Simulation summary

Q: What does rMS-RPBEl give for orthorhombic BaMg2S2Se (Immm)?
A: The ΔE_mix vs. Immm BaMg2S3 and Immm BaMg2Se3 is -7.920 meV atom⁻¹.